{"formula": "tetragonal Al3Ti", "sg": "I4/mmm", "case": "Cl on Al's site near Al on Ti's site, D0₂₂ phase", "xc": "r²SCAN", "distance from the Cl defect atom to the nearest Al site of the perfect lattice [Å]": 0.18}